Simulation summary

At the SG4 level, tetragonal LiAg2TaSe4 (space group I-4, No. 82) (-4.5% uniaxial strain along [100]) shows an electron effective mass of 0.74 m_0.
At the vdW-DF3-opt2 level, triclinic C6H14N2Te10 (space group P-1, No. 2) shows an electron effective mass of 0.52 m_0.